HgCs2ClBr3 (1 0 0) surface in Immm, No. 71, thickness t = 5.4 Å
functional: BEEF-vdW
E_vac − E_CBM: 3.88 eV

ScNaK2F6 (1 0 0) surface in I4/m, No. 87, thickness t = 8.9 Å
functional: r²SCAN+D3(BJ)
E_vac − E_CBM: 1.55 eV

Li4ZnN2 in R-3m, (11-20) surface, 9.0 Å film
functional: PBEsol
E_vac − E_CBM: 2.69 eV

SFRO (Sr2FeReO6) in I4/m, No. 87, (1 0 0) facet, thickness t = 11.0 Å
functional: HSE06
remark: doubtful: this k-mesh is coarse for a metal
E_vac − E_CBM: 3.32 eV

MgBa2F6, (100)-oriented film, ≈8-Å-thick layer, indices in the ordered crystal's lattice basis
functional: LDA
E_vac − E_CBM: 0.59 eV

Ga2Mg2S5 in P-3m1, No. 164, atomically thin sheet, 1L
functional: r²SCAN+rVV10
E_vac − E_CBM: 3.77 eV

ordered CdS0.25Se0.75 (0 1 0) surface in C2/m, No. 12, thickness t = 3.9 Å
functional: PBEsol
E_vac − E_CBM: 4.30 eV

strontium pyrovanadate (Sr2V2O7) in C2/m, No. 12, (1 1 0) facet, thickness t = 17.6 Å
functional: HISS+SOC
E_vac − E_CBM: 2.24 eV